First-principles data

AlN, Ge replacing Al paired with Mg replacing Al (GeAl–MgAl), charge +1, spin 1/2, about Cs symmetry, nucleus: Al with 4 N at 1.87 to 1.91 Å, 1.91 Å from the atom with the most spin by HSE06 (remark: the isotropic part lacks core polarization) → principal ²⁷Al hyperfine coupling of smallest magnitude -24.6 MHz, ²⁷Al principal hyperfine constant Aii (middle in magnitude) -27.5 MHz, largest-magnitude principal value of the ²⁷Al hyperfine tensor -28.6 MHz
alpha-Al2O3 [R-3c, No. 167], Zn replacing Al paired with a H interstitial (Zn_Al–H_i), charge +2, spin 1, about C1 symmetry, nucleus: Al with 6 O at 1.82 to 2.00 Å, 3.25 Å from the atom with the most spin by HSE06 (remark: the isotropic part lacks core polarization) → principal ²⁷Al hyperfine coupling of smallest magnitude -11.7 MHz, ²⁷Al principal hyperfine constant Aii (middle in magnitude) -13.2 MHz, largest-magnitude principal value of the ²⁷Al hyperfine tensor -13.8 MHz